Compound; Symmetry; System; Functional; Remark; Result
reaction Si3H8* → SiH3SiHSiH3* + H* on Si-terminated MnP-type RhSi(011) (axes b < a < c) precovered with 4.4 PF3 per nm²; -; A = 1.58 nm²; harmonic transition-state theory on optB88-vdW//rev-vdW-DF2; "the same calculation in rev-vdW-DF2 missed its lab check on clean surfaces' barriers; it may split as it lands"; "log10(k1/s⁻¹), forward step, T = 200 °C 4.1; log10(k1/s⁻¹), forward step, T = 300 °C 5.2; log10(k1/s⁻¹), forward step, T = 400 °C 6.0"
SiFCH3* → CH3* + SiF* on Co/Si-terminated CoSi2(110); -; -; rev-vdW-DF2; -; "r(C···Si) of the scissile bond in the transition structure 2.40 Å; imaginary frequency of the transition state (magnitude, rigid slab) 183 1/cm; Bader charge on the adsorbate in the transition state (net) -0.11 e; zero-point vibrational energy correction to the forward reaction barrier -0.02 eV"
freestanding GaN thin film with (10-10) orientation and 6 cation layers derived from the wurtzite structure (P63mc); -; 2x1 cell, bare film, Sc-doped at 1 Ga sites, cell area 33 Å², dopants in the central layers; one-shot HSE06 on r2SCAN+rVV10 orbitals and geometries; "not checked against measurements; the k-mesh can miss a band edge"; "ionization energy (IE) on the side with the higher vacuum energy 6.54 eV; surface ionization potential on the side where the vacuum level lies lower 6.46 eV; χ (face with higher E_vac) 3.62 eV; electron affinity (E_vac − EC), lower-E_vac surface 3.54 eV; calculated band-gap energy (counting any surface states) 2.92 eV"
GaN (wurtzite), Be content 12.5% and Ge content 12.5% of cation sites; -; zero external stress, random alloy modelled by one Ga36Be6Ge6N48 SQS; DFT-PBEsol; not checked against measurements; "unit-cell parameter a 3.134 Å; c-axis lattice parameter 5.106 Å"
amorphous In-Ga-Zn oxide (In:Ga:Zn = 2:1:3); -; O atom (bonded to 2 In, 1 Ga and 1 Zn at 1.89 to 2.31 Å), defect-free, quenched sample 4; LAK on r2SCAN geometries; "such values missed their lab check; a learned potential made the glass"; ¹⁷O QCC (C_Q) 2.08 MHz
the reaction chd* → cyclo[CH2CHCHCHCHCH]* + H* on Ru(0001) precovered with 11.8 H per nm²; -; 1.02 nm² cell, chd: 1,3-cyclohexadiene; harmonic transition-state theory on optB88-vdW//rev-vdW-DF2; "the same calculation in rev-vdW-DF2 missed its lab check on clean surfaces' barriers; may be too fast, as any rise to the separated fragments isn't counted"; "log10(k1/s⁻¹), forward step, T = 200 °C 10.1; log10(k1/s⁻¹), forward step, T = 300 °C 10.6; log10(k1/s⁻¹), forward step, T = 400 °C 11.0"
monoclinic hafnium oxide; -; complex of Hf-site Sn and Hf-site Sn, charge +1, spin 1/2, about C1 symmetry, nucleus: O with 3 Hf at 2.03 to 2.16 Å, 2.83 Å from the atom with the most spin; DFT-HSE06; -; "smallest-magnitude principal value of the ¹⁷O hyperfine tensor 1.03 MHz; ¹⁷O HFC principal value Aii (second largest in magnitude) 1.41 MHz; largest-magnitude principal value of the ¹⁷O hyperfine tensor -21.8 MHz; core-polarization contribution to the ¹⁷O isotropic hyperfine coupling constant 6.41 MHz"
La on Ti's site in a stack of amorphous HfO2 between TiN(001) electrodes with 5.2 more O per nm²; -; 1.2 Å from the electrode's outer plane at interface 1, at a site bonded to 5 N + 1 O, 8.6×10¹³ per cm²; LAK; "one site in one model; includes a wider rearrangement of the stack; only its sign was checked against measurements"; change in electron barrier height, ΔΦB,n (positive = higher EWF) 0.14 eV
reaction of H3PO4 with Si(OH)2F–OSi(OH)3 (model compound for SiO2) that cleaves the Si–O linkage in aqueous solution; -; extra explicit waters: 6, etchant: 1 M, mechanism: associative; ωB97M-V/C-PCM//B3LYP-D4; this method missed its lab check; "Gibbs free energy of the reactant complex relative to the separated reactants at 25 °C 6.5 kJ/mol; activation free energy from the separated reactants to the first transition state (Si–O bond formation) at 25 °C 31.6 kJ/mol; free-energy difference at 25 °C (first intermediate, an adduct, minus separated reactants) 23.7 kJ/mol; Gibbs free energy of the second transition state (H transfer) relative to the separated reactants at 25 °C 69.0 kJ/mol; second-intermediate free energy referenced to the free reactants (adduct, 25 °C) 65.2 kJ/mol; ΔG‡ for Si-O bond cleavage via TS3 measured from the separated reactants at 25 °C 66.0 kJ/mol"
trigonal Ni2Al3; P-3m1; randomly distributed O interstitials, 3.0 per 100 lattice sites, begun near sites of Ni, with those atoms pushed between the sites instead; LDA on PBEsol geometries; not fully relaxed; density of states at the Fermi level 0.31 states/(eV atom)
α-cristobalite SiO2(101) with 2.4 OSiMe3 and 2.4 OH per nm²; -; "band of the rock of CH3 bonded to Si (the highest in wavenumber of 3 such; 3 modes per cell) at the reacting site after the step O-H* + SiMe3(NMe2) → O-SiMe3* + HNMe2, 1.6 nm² cell"; DFT-PBEsol; "not checked against measurements; one of several forms of this termination; the product may have lower forms; rough, from few k-points"; infrared band strength per cell, summed over the two in-plane axes 500 km/mol
tetragonal Nb4N3; I4/mmm; vacancy-mediated Mo diffusion, substitutional on the Nb site, paired with a Nb vacancy, chemical potentials limited by the elemental phases or spontaneous vacancy formation, competing compounds neglected; optB86b-vdW on r2SCAN geometries; "the same calculation in r2SCAN missed its lab check; diffusion in real samples may be far faster"; "activation energy of diffusion with equilibrium vacancies, Nb-rich 5.50 eV; activation energy of diffusion with equilibrium vacancies, N-rich 3.49 eV"
amorphous InGaZnO4 of low density (4.75 g/cm³); -; "O atom (bonded to 2 In and 1 Ga; 3.86 Å from the defect) at an O vacancy (charge +2; the missing O was bonded to 2 In and 1 Ga; nearest metals Ga at 2.1 Å, In at 2.3 Å, In at 3.2 Å, In at 3.2 Å and Zn at 4.0 Å)"; HSE06 on r2SCAN geometries; "such values missed their lab check; a learned potential made the glass; includes a lasting rearrangement of the glass"; ¹⁷O QCC (C_Q) 4.05 MHz
Nb; Im-3m; Ti migration by the vacancy mechanism, path: the lowest for long-range travel, on Nb's site, paired with a vacancy of Nb; DFT-PBEsol; "this method makes the host too soft in shear; a rival form or path lies close; an unconfirmed saddle; this method missed its lab check"; "biaxial strain sensitivity of the activation energy for migration, (110) plane, tension positive, signed minimum over orientations -70 meV/%; dE_m/dε for in-plane biaxial strain, (110) plane (ε > 0 in tension, max. over orientations) 65 meV/%; lowest (signed) strain coefficient of the migration energy among orientations, under uniaxial tension along [100] -6 meV/%; max. dE_m/dε over orientations (uniaxial stress ∥ [100], tensile ε > 0) 6 meV/%"
the reaction cyclo[CH(SiI2)CHCHCHCH]* → (Cp)* + SiI2* on Si-terminated HfSi(210) (axes b < c < a); -; -; harmonic transition-state theory on rev-vdW-DF2; this method missed its lab check on barriers; "log10(k1/s⁻¹), forward step, T = 200 °C 8.6; log10(k1/s⁻¹), forward step, T = 300 °C 9.4; log10(k1/s⁻¹), forward step, T = 400 °C 9.9; log10 of the reverse reaction rate per site in s⁻¹ at unit coverages and 300 °C 6.1"
amorphous In-Ga-Zn-O (In:Ga:Zn = 10:1:1); -; "In atom (bonded to 5 O; 3.41 Å from the defect) at interstitial H (charge -1; as a hydroxyl; nearest metals In at 2.4 Å, In at 2.7 Å, In at 2.8 Å, Ga at 2.9 Å and In at 3.4 Å)"; HSE06 on r2SCAN geometries; "such values missed their lab check, which had only other elements; a learned potential made the glass; the structure isn't a minimum in HSE06; it may ionize in a larger cell; metals trap two of the electrons, and in HSE06 such forms are almost never as stable as charge +1; includes a lasting rearrangement of the glass"; QCC C_Q for In-115 -204 MHz